Computed values

Ir$_3$V (P6$_3$/mmc); GGA-PBEsol; resistivity from phonons at 300 K (in the basal plane): 13.44 μΩ cm; resistivity from phonons at 300 K (along c): 8.983 μΩ cm; electron-phonon coupling constant λ: 0.238; electrons' mean free path at 300 K: 13.17 nm
Pt6InGe (I-42m); GGA-PBEsol (remark: doubtful); resistivity from phonons at 300 K (in the basal plane): 46.43 μΩ cm; resistivity from phonons at 300 K (along c): 52.35 μΩ cm; electron-phonon coupling constant λ: 0.409; electrons' mean free path at 300 K: 4.525 nm